Simulation summary

Q: What does DFT-PBEsol give for a two-dimensional crystal of HfSn2S3Se3?
A: The mixing enthalpy ΔH_mix with respect to SnSSe and HfSSe in the same 2D structure is 20.70 meV/atom.